Relaxed structures from a DFT study of interstitial W at the 1/2⟨111⟩ edge dislocation in W (Im-3m)

They can include metastable forms and reference structures, such as a clean host or a free molecule. Learned potentials proposed many of the starting structures, and made any amorphous part.

The defect in the dipole's cell (W610), relaxed in PBEsol with the first 428 atoms held:
610
Lattice="39.8148 0 0 0.4843 31.2347 -2.5757 0 0 7.7272" pbc="T T T"
W 19.298 15.622 -1.289
W 0.711 15.689 -1.291
W 3.355 15.82 -1.294
W 16.659 15.759 -1.286
W 6.01 15.929 -1.294
W 14.012 15.882 -1.284
W 8.679 15.984 -1.291
W 11.351 15.967 -1.287
W 0.592 20.234 -1.29
W 3.272 20.339 -1.292
W 16.762 20.297 -1.286
W 5.967 20.417 -1.292
W 11.377 20.444 -1.288
W 14.076 20.389 -1.286
W 8.672 20.455 -1.29
W 0.388 24.712 -1.285
W 3.152 24.807 -1.289
W 16.925 24.777 -1.291
W 5.909 24.88 -1.291
W 8.663 24.918 -1.29
W 11.415 24.911 -1.289
W 14.168 24.861 -1.289
W 40.011 29.091 -1.287
W 3.028 29.21 -1.289
W 17.08 29.177 -1.29
W 5.849 29.31 -1.29
W 14.257 29.289 -1.29
W 8.653 29.368 -1.291
W 11.45 29.361 -1.29
W 5.374 9.097 -0.057
W 7.901 9.272 -0.063
W 0.574 0.068 -0.001
W 17.627 0.074 -0.002
W 3.426 0.197 -0.001
W 14.772 0.211 -0.003
W 6.273 0.311 -0.003
W 11.928 0.324 0
W 9.102 0.365 -0.002
W 26.237 4.12 -0.001
W 29.012 4.095 0
W 31.789 4.123 0.001
W 23.455 4.192 0
W 34.573 4.195 0
W 20.657 4.295 0.002
W 37.372 4.295 -0.003
W 0.37 4.408 -0.006
W 17.84 4.415 0.005
W 3.21 4.536 -0.01
W 14.991 4.553 0.006
W 6.105 4.687 -0.01
W 12.079 4.715 -0.001
W 9.093 4.819 0
W 23.569 8.638 -0.002
W 26.292 8.576 -0.002
W 29.019 8.553 -0.001
W 31.748 8.574 0.001
W 34.474 8.634 0.002
W 20.855 8.729 0.001
W 37.193 8.722 -0.002
W 18.154 8.838 0.008
W 39.901 8.827 -0.008
W 2.76 8.949 -0.023
W 15.489 8.968 0.026
W 10.375 9.293 0.041
W 29.024 13.022 -0.001
W 31.713 13.048 0.002
W 23.664 13.137 -0.005
W 26.338 13.055 -0.004
W 34.39 13.124 0.003
W 37.052 13.234 0.002
W 21.007 13.252 -0.003
W 18.364 13.384 -0.001
W 39.701 13.363 0
W 2.523 13.502 -0.004
W 15.731 13.528 0.002
W 5.157 13.643 -0.005
W 7.801 13.742 -0.004
W 13.098 13.666 0.002
W 10.452 13.753 0
W 18.472 17.949 0.001
W 39.592 17.923 -0.003
W 2.43 18.047 -0.005
W 5.097 18.148 -0.005
W 15.82 18.071 0.002
W 7.779 18.21 -0.003
W 10.468 18.217 0
W 13.151 18.166 0.002
W 2.308 22.552 -0.002
W 5.031 22.632 -0.004
W 15.933 22.578 -0.001
W 7.758 22.681 -0.003
W 10.486 22.687 -0.001
W 13.212 22.651 0
W 2.158 26.983 0
W 16.072 27.02 -0.002
W 4.952 27.076 -0.002
W 7.733 27.134 -0.003
W 10.508 27.145 -0.002
W 13.285 27.104 -0.001
W 38.972 31.217 -0.001
W 12.895 9.13 0.063
W 7.845 6.914 1.249
W 36.509 2.071 1.286
W 19.623 2.152 1.289
W 39.346 2.193 1.285
W 2.385 2.325 1.284
W 16.77 2.29 1.288
W 13.895 2.44 1.286
W 5.261 2.468 1.286
W 8.141 2.579 1.282
W 11.014 2.568 1.288
W 28.098 6.325 1.287
W 30.85 6.332 1.288
W 22.591 6.436 1.289
W 25.346 6.362 1.287
W 33.605 6.383 1.288
W 19.829 6.534 1.292
W 36.365 6.465 1.286
W 17.058 6.646 1.3
W 39.13 6.564 1.281
W 2.091 6.674 1.271
W 4.908 6.789 1.259
W 14.248 6.765 1.31
W 11.331 6.902 1.325
W 25.418 10.831 1.284
W 28.12 10.79 1.286
W 30.826 10.796 1.288
W 33.528 10.847 1.29
W 22.728 10.913 1.284
W 36.219 10.936 1.29
W 20.054 11.022 1.287
W 38.894 11.047 1.287
W 17.401 11.149 1.293
W 1.731 11.175 1.279
W 4.355 11.326 1.27
W 14.775 11.3 1.302
W 6.958 11.479 1.267
W 9.565 11.543 1.288
W 12.173 11.461 1.306
W 36.124 15.464 1.291
W 20.178 15.576 1.285
W 38.766 15.598 1.287
W 1.592 15.734 1.284
W 17.539 15.714 1.289
W 14.896 15.844 1.292
W 4.239 15.86 1.281
W 12.24 15.945 1.29
W 6.899 15.955 1.283
W 9.57 15.986 1.287
W 1.483 20.271 1.284
W 17.653 20.261 1.288
W 4.169 20.369 1.283
W 6.868 20.435 1.285
W 12.278 20.431 1.289
W 14.973 20.361 1.29
W 9.574 20.457 1.287
W 1.309 24.746 1.289
W 4.072 24.835 1.286
W 15.086 24.836 1.286
W 6.828 24.898 1.285
W 9.58 24.921 1.286
W 12.332 24.899 1.287
W 1.141 29.131 1.288
W 18.025 29.135 1.285
W 3.97 29.246 1.286
W 6.786 29.336 1.285
W 12.383 29.343 1.285
W 15.196 29.255 1.286
W 9.586 29.374 1.285
W 3.644 8.994 2.544
W 6.228 9.16 2.504
W 8.746 9.3 2.54
W 18.579 0.028 2.575
W 1.525 0.112 2.575
W 4.377 0.238 2.574
W 15.724 0.166 2.573
W 7.218 0.338 2.571
W 12.874 0.291 2.574
W 10.042 0.362 2.574
W 27.163 4.106 2.575
W 29.937 4.099 2.576
W 32.716 4.143 2.576
W 24.384 4.164 2.575
W 35.505 4.226 2.575
W 21.591 4.258 2.577
W 38.308 4.331 2.572
W 1.313 4.449 2.568
W 18.781 4.373 2.579
W 15.946 4.505 2.583
W 4.167 4.583 2.566
W 7.089 4.737 2.574
W 13.058 4.661 2.581
W 10.076 4.81 2.566
W 24.476 8.614 2.573
W 27.2 8.563 2.574
W 29.928 8.555 2.576
W 32.656 8.59 2.577
W 21.758 8.696 2.575
W 35.381 8.661 2.577
W 19.052 8.8 2.581
W 38.098 8.755 2.572
W 0.982 8.865 2.564
W 16.375 8.921 2.593
W 13.754 9.07 2.625
W 11.222 9.255 2.642
W 27.232 13.038 2.573
W 29.921 13.024 2.576
W 24.554 13.105 2.571
W 32.607 13.068 2.578
W 21.891 13.211 2.572
W 35.28 13.158 2.579
W 19.244 13.339 2.574
W 37.936 13.276 2.577
W 0.766 13.408 2.574
W 16.608 13.479 2.577
W 3.401 13.55 2.571
W 13.976 13.623 2.578
W 6.037 13.683 2.571
W 11.336 13.732 2.577
W 8.685 13.758 2.573
W 37.831 17.834 2.575
W 19.353 17.905 2.576
W 0.66 17.966 2.572
W 16.705 18.033 2.577
W 3.317 18.084 2.57
W 14.043 18.138 2.578
W 5.99 18.174 2.571
W 8.675 18.219 2.573
W 11.364 18.205 2.576
W 0.498 22.487 2.577
W 16.838 22.548 2.574
W 3.215 22.581 2.572
W 14.12 22.63 2.576
W 5.939 22.653 2.572
W 8.667 22.688 2.573
W 11.395 22.68 2.575
W 40.102 26.911 2.577
W 3.09 27.016 2.574
W 17.005 26.986 2.572
W 5.88 27.1 2.573
W 8.658 27.144 2.573
W 11.433 27.137 2.574
W 14.212 27.08 2.574
W 20.015 31.216 2.575
W 3.022 6.712 3.841
W 5.87 6.835 3.829
W 5.223 11.382 3.842
W 7.826 11.514 3.846
W 34.625 1.996 3.863
W 20.57 2.109 3.864
W 37.454 2.111 3.861
W 0.48 2.236 3.86
W 17.724 2.243 3.864
W 3.342 2.372 3.86
W 14.856 2.39 3.862
W 6.223 2.512 3.862
W 11.973 2.532 3.86
W 9.099 2.584 3.859
W 26.263 6.345 3.862
W 29.015 6.322 3.863
W 31.768 6.345 3.864
W 23.51 6.408 3.863
W 34.524 6.407 3.863
W 20.75 6.499 3.866
W 37.286 6.497 3.86
W 0.238 6.599 3.854
W 17.984 6.607 3.872
W 15.193 6.724 3.884
W 8.96 6.919 3.85
W 12.319 6.864 3.899
W 26.318 10.813 3.861
W 29.022 10.786 3.862
W 31.728 10.808 3.864
W 23.624 10.882 3.859
W 34.427 10.874 3.866
W 20.943 10.983 3.861
W 37.113 10.971 3.865
W 18.283 11.105 3.866
W 39.78 11.088 3.86
W 2.609 11.222 3.852
W 15.648 11.246 3.874
W 13.041 11.413 3.883
W 10.437 11.53 3.874
W 21.058 15.53 3.86
W 37.005 15.508 3.865
W 39.646 15.643 3.862
W 18.419 15.668 3.863
W 2.473 15.778 3.858
W 15.778 15.802 3.867
W 5.124 15.897 3.857
W 13.127 15.916 3.867
W 7.788 15.974 3.86
W 10.46 15.981 3.864
W 39.518 20.195 3.863
W 2.377 20.306 3.859
W 15.868 20.331 3.865
W 5.068 20.395 3.859
W 7.77 20.447 3.861
W 13.178 20.412 3.865
W 10.476 20.453 3.863
W 2.231 24.778 3.863
W 16.005 24.808 3.861
W 4.99 24.859 3.861
W 7.746 24.911 3.861
W 10.498 24.919 3.862
W 13.25 24.882 3.862
W 39.063 29.049 3.864
W 2.086 29.171 3.863
W 16.137 29.217 3.861
W 4.91 29.28 3.861
W 13.319 29.319 3.861
W 7.72 29.356 3.861
W 10.518 29.371 3.861
W 16.676 0.12 5.149
W 5.325 0.277 5.149
W 13.822 0.253 5.149
W 8.161 0.356 5.148
W 36.438 4.259 5.149
W 39.246 4.369 5.146
W 2.259 4.491 5.142
W 5.133 4.634 5.141
W 11.078 4.768 5.137
W 25.384 8.593 5.149
W 39.001 8.79 5.146
W 1.873 8.905 5.135
W 4.513 9.043 5.108
W 7.064 9.223 5.073
W 28.128 13.027 5.149
W 25.445 13.078 5.147
W 22.777 13.173 5.147
W 20.125 13.295 5.148
W 1.645 13.455 5.149
W 4.278 13.598 5.146
W 6.918 13.717 5.147
W 38.711 17.879 5.149
W 1.544 18.008 5.147
W 4.206 18.118 5.146
W 6.884 18.195 5.147
W 17.742 22.515 5.148
W 4.122 22.608 5.147
W 6.848 22.669 5.148
W 17.939 26.949 5.147
W 6.806 27.119 5.148
W 9.583 27.148 5.149
W 15.141 27.052 5.149
W 39.438 0.025 5.15
W 2.475 0.155 5.151
W 10.984 0.347 5.151
W 25.311 4.14 5.151
W 28.088 4.098 5.151
W 30.863 4.108 5.152
W 22.524 4.224 5.152
W 33.644 4.167 5.151
W 19.72 4.334 5.154
W 16.896 4.459 5.158
W 14.028 4.606 5.156
W 8.095 4.783 5.159
W 28.11 8.556 5.15
W 30.838 8.562 5.152
W 33.565 8.611 5.153
W 22.663 8.666 5.15
W 36.287 8.69 5.151
W 19.952 8.763 5.154
W 17.263 8.878 5.163
W 14.616 9.017 5.187
W 12.057 9.2 5.225
W 9.556 9.3 5.156
W 30.817 13.033 5.152
W 33.499 13.094 5.154
W 36.167 13.195 5.154
W 38.819 13.319 5.152
W 17.486 13.431 5.151
W 14.854 13.577 5.154
W 12.218 13.703 5.154
W 9.568 13.762 5.15
W 17.589 17.992 5.153
W 14.932 18.106 5.154
W 9.572 18.221 5.15
W 12.259 18.189 5.153
W 1.403 22.52 5.151
W 15.027 22.606 5.151
W 9.577 22.69 5.15
W 12.304 22.668 5.151
W 1.223 26.947 5.152
W 4.022 27.047 5.15
W 12.358 27.123 5.15
W 38.021 31.173 5.15
W 35.567 2.032 6.438
W 21.515 2.067 6.44
W 18.675 2.197 6.44
W 38.399 2.151 6.436
W 1.431 2.28 6.436
W 15.814 2.339 6.439
W 4.301 2.42 6.437
W 12.933 2.49 6.436
W 7.182 2.55 6.436
W 10.057 2.582 6.439
W 27.181 6.332 6.438
W 29.933 6.325 6.439
W 24.428 6.383 6.439
W 32.686 6.362 6.44
W 35.444 6.435 6.438
W 21.671 6.467 6.441
W 38.208 6.53 6.435
W 1.163 6.636 6.426
W 18.907 6.569 6.446
W 3.961 6.749 6.413
W 6.849 6.882 6.393
W 27.219 10.799 6.437
W 29.924 10.788 6.439
W 32.629 10.825 6.441
W 21.835 10.947 6.436
W 24.52 10.855 6.435
W 35.324 10.903 6.442
W 38.005 11.008 6.439
W 0.849 11.131 6.433
W 19.167 11.063 6.44
W 16.523 11.196 6.447
W 3.483 11.273 6.424
W 6.089 11.435 6.417
W 8.694 11.537 6.429
W 21.938 15.485 6.435
W 37.886 15.553 6.44
W 16.128 6.685 6.456
W 13.293 6.811 6.466
W 10.273 6.922 6.451
W 13.906 11.357 6.457
W 11.304 11.501 6.455
W 28.929 24.318 -1.382
W 27.273 19.74 -1.292
W 29.893 19.716 -1.291
W 32.507 19.81 -1.289
W 24.661 19.866 -1.29
W 22.045 20.027 -1.289
W 35.121 19.961 -1.29
W 37.754 20.102 -1.29
W 19.415 20.172 -1.287
W 25.193 24.404 -1.34
W 31.945 24.364 -1.298
W 34.734 24.49 -1.283
W 22.408 24.551 -1.302
W 37.472 24.604 -1.282
W 19.66 24.674 -1.292
W 28.548 28.653 -1.287
W 31.447 28.715 -1.295
W 25.648 28.75 -1.285
W 22.77 28.909 -1.284
W 34.334 28.851 -1.29
W 37.185 28.975 -1.286
W 19.913 29.054 -1.289
W 26.375 17.536 -0.003
W 29.026 17.487 0
W 31.675 17.532 0
W 34.316 17.644 0.001
W 23.735 17.653 0
W 21.104 17.801 0.001
W 36.951 17.782 -0.001
W 29.013 21.921 -0.005
W 26.482 22.047 -0.024
W 31.561 21.996 0.003
W 23.905 22.19 -0.019
W 34.13 22.177 0.006
W 21.285 22.348 -0.006
W 36.756 22.322 0.003
W 39.426 22.444 0.001
W 18.622 22.476 -0.002
W 27.489 26.483 -0.018
W 30.598 26.495 -0.03
W 24.518 26.636 -0.009
W 33.557 26.644 -0.004
W 21.668 26.794 -0.008
W 36.385 26.767 0.004
W 18.862 26.917 -0.004
W 39.182 26.878 0.002
W 27.612 30.883 0.001
W 30.441 30.889 0.001
W 24.774 30.984 0.003
W 33.283 30.979 -0.004
W 21.92 31.125 0.003
W 36.131 31.099 -0.002
W 25.279 1.921 1.289
W 28.077 1.87 1.289
W 30.875 1.89 1.288
W 22.46 2.027 1.29
W 33.687 1.969 1.288
W 25.469 15.322 1.284
W 28.136 15.264 1.286
W 30.807 15.273 1.289
W 33.471 15.347 1.29
W 22.817 15.434 1.283
W 28.144 19.713 1.283
W 30.763 19.745 1.301
W 25.529 19.816 1.274
W 33.377 19.862 1.293
W 22.92 19.974 1.286
W 35.997 20.01 1.288
W 20.295 20.126 1.288
W 38.638 20.146 1.287
W 28.186 24.198 1.285
W 30.597 24.168 1.257
W 25.746 24.281 1.291
W 33.068 24.376 1.307
W 23.221 24.494 1.283
W 35.687 24.524 1.3
W 20.551 24.635 1.282
W 38.392 24.64 1.292
W 17.828 24.746 1.286
W 29.519 28.648 1.284
W 26.617 28.69 1.293
W 32.41 28.749 1.279
W 23.731 28.851 1.292
W 35.289 28.892 1.287
W 20.863 29.007 1.288
W 38.129 29.015 1.289
W 27.254 17.508 2.572
W 29.907 17.495 2.575
W 24.612 17.607 2.574
W 32.555 17.567 2.576
W 35.195 17.69 2.576
W 21.981 17.75 2.575
W 27.301 21.94 2.57
W 29.827 21.975 2.594
W 24.755 22.117 2.579
W 32.388 22.09 2.608
W 34.991 22.233 2.59
W 22.158 22.295 2.574
W 19.514 22.435 2.574
W 37.638 22.366 2.581
W 28.545 26.471 2.602
W 31.627 26.541 2.582
W 25.49 26.585 2.606
W 22.608 26.747 2.58
W 34.505 26.689 2.591
W 37.317 26.803 2.582
W 19.795 26.878 2.574
W 25.725 30.944 2.576
W 28.557 30.874 2.575
W 31.389 30.913 2.571
W 34.231 31.016 2.572
W 22.873 31.077 2.579
W 37.08 31.139 2.573
W 26.213 1.897 3.865
W 29.009 1.869 3.863
W 31.811 1.912 3.862
W 23.402 1.988 3.865
W 26.357 15.296 3.861
W 29.026 15.258 3.862
W 31.696 15.291 3.864
W 23.699 15.392 3.86
W 34.356 15.382 3.865
W 29.016 19.711 3.865
W 26.398 19.764 3.863
W 31.632 19.779 3.865
W 23.789 19.914 3.863
W 34.246 19.917 3.866
W 21.17 20.077 3.867
W 36.873 20.058 3.864
W 18.53 20.215 3.866
W 27.147 24.304 3.916
W 30.956 24.338 3.942
W 24.248 24.456 3.876
W 33.803 24.453 3.897
W 21.485 24.594 3.863
W 36.56 24.566 3.874
W 18.747 24.712 3.861
W 39.3 24.676 3.869
W 27.592 28.67 3.868
W 30.497 28.689 3.857
W 24.697 28.798 3.874
W 33.378 28.804 3.858
W 36.238 28.936 3.864
W 21.815 28.961 3.866
W 18.967 29.097 3.862
W 28.14 17.496 5.15
W 33.435 17.604 5.15
W 28.16 21.991 5.14
W 25.633 22.072 5.133
W 23.052 22.254 5.147
W 29.608 26.482 5.109
W 23.571 26.698 5.148
W 20.734 26.834 5.149
W 32.336 30.946 5.15
W 35.182 31.058 5.148
W 30.791 17.509 5.151
W 25.493 17.567 5.151
W 22.858 17.703 5.151
W 36.072 17.737 5.151
W 20.226 17.85 5.152
W 30.667 21.993 5.18
W 33.231 22.149 5.163
W 35.859 22.286 5.157
W 20.409 22.397 5.15
W 38.526 22.407 5.154
W 26.523 26.503 5.177
W 32.583 26.602 5.161
W 35.443 26.726 5.159
W 38.246 26.839 5.156
W 26.667 30.913 5.152
W 29.499 30.879 5.153
W 23.823 31.032 5.154
W 20.967 31.172 5.153
W 27.146 1.878 6.439
W 29.941 1.875 6.439
W 32.748 1.939 6.438
W 24.34 1.953 6.44
W 27.246 15.275 6.438
W 29.917 15.262 6.438
W 32.584 15.317 6.441
W 24.584 15.355 6.436
W 35.24 15.421 6.441
